free-standing TiO₂(100) thin film (rutile, P42/mnm, 6 cation layers), at -2% biaxial strain, bare | r2SCAN+rVV10 (remark: not checked against measurements) | magnitude of the in-plane cation–anion polar displacement at the film center: 0.076 angstrom | magnitude of the out-of-plane cation off-centering relative to the anions at the slab center: 0.000 angstrom
freestanding Hf₀.₅Zr₀.₅O₂ membrane with (110) faces and 6 cation layers, derived from the tetragonal P42/nmc polymorph, indexed on a 3.6 × 3.6 × 5.2 Å cell, Hf and Zr in alternate planes, with 1 H2O taken up on each face per 26 Å² cell | r2SCAN+rVV10 (remark: not checked against measurements; it may have no barrier to the lower form; only metastable) | magnitude of the in-plane cation–anion polar displacement at the film center: 0.026 angstrom | magnitude of the out-of-plane cation off-centering relative to the anions at the slab center: 0.000 angstrom